Computed values

amorphous Al2O3 with 7.2 OH/nm², reaction O-H* + WOCl4 → O-WOCl3* + HCl, supercell area of 1.11 nm² | rev-vdW-DF2//r²SCAN+rVV10 (remark: r2SCAN+rVV10 missed its lab check on barriers; a higher saddle may lie on the way; one patch of a glass that a learned potential made; other bonds change too; the slab has a lower form) | ETS relative to the separated reactants -1.09 eV
pristine Ru(0001), reaction [C2H5S]* + Ru(EtCp)2 → EtCp* + [C2H5S]Ru(EtCp) (Ru(EtCp)2 = bis(ethylcyclopentadienyl)ruthenium) at a full inhibitor layer of ethanethiol (bound by EtSH → C2H5S* + ½ H2; 6.3 per nm²), less one molecule per cell,, supercell area of 1.57 nm² | rev-vdW-DF2//r²SCAN+rVV10 (remark: not checked against measurements; from a constrained structure, not a true saddle) | ETS relative to the separated reactants 4.87 eV | barrier height measured from the adsorbed state 5.40 eV
amorphous SiO2 with 4.1 OH/nm², reaction O-H* + HfCp(NMe2)3 → O-Hf(C5H5)(NMe2)2* + HNMe2 (HfCp(NMe2)3 = (cyclopentadienyl)tris(dimethylamido)hafnium) at a full inhibitor layer of butylphosphonic acid (bound by BuPO3H2 + OH* → PC4H10O3* + H2O; 3.4 per nm²), less one molecule per cell,, supercell area of 1.45 nm² | ωB97M-V//r²SCAN+rVV10 (remark: not checked against measurements; a spectator ligand has slipped on or left its metal; one patch of a glass that a learned potential made; the slab has a lower form) | ETS relative to the separated reactants -0.11 eV | barrier height measured from the adsorbed state 1.09 eV | ΔETS, inhibited minus uninhibited surface, each at its best site 1.60 eV | reaction energy before product desorption, relative to the separated reactants -0.55 eV | reaction energy from the separated reactants to the separated products -0.43 eV
amorphous Si3N4 with 4.3 NH2 and 4.3 NH per 100 Å² of surface, reaction N-H* + Hf(NMe2)4 → N-Hf(NMe2)3* + HNMe2 (Hf(NMe2)4 = tetrakis(dimethylamido)hafnium) at a full inhibitor layer of methanesulfonic acid (bound by MeSO3H + NH2* → CH3SO3* + NH3; 3.4 per nm²), supercell area of 1.16 nm² | ωB97M-V//r²SCAN+rVV10 (remark: not checked against measurements; its edge-sharing tetrahedra may be unusually reactive; one patch of a glass that a learned potential made; the slab has a lower form) | ETS relative to the separated reactants 0.94 eV | barrier height measured from the adsorbed state 1.90 eV | ΔETS, inhibited minus uninhibited surface, each at its best site 1.93 eV | reaction energy before product desorption, relative to the separated reactants 0.89 eV | reaction energy from the separated reactants to the separated products -0.48 eV
pristine W(110), reaction [CH3S]* + MoCl5 → Cl* + [CH3S]MoCl4* at a full inhibitor layer of methanethiol (bound by MeSH → CH3S* + ½ H2; 8.1 per nm²), supercell area of 1.48 nm² | r²SCAN+rVV10 (remark: not checked against measurements; a lower path may exist; from a constrained structure, not a true saddle) | ETS relative to the separated reactants -0.09 eV
amorphous HfO2 with 6.7 OH/nm², reaction O-H* + HfI4 → O-HfI3* + HI at a full inhibitor layer of butylphosphonic acid (bound by BuPO3H2 + OH* → PC4H10O3* + H2O; 3.3 per nm²), less one molecule per cell,, supercell area of 1.19 nm² | HSE06-D3(BJ)//r²SCAN+rVV10 (remark: not checked against measurements; from a constrained structure, not a true saddle; one patch of a glass that a learned potential made; the products lie above the transition state) | ETS relative to the separated reactants -1.03 eV | ΔETS, inhibited minus uninhibited surface, each at its best site 1.58 eV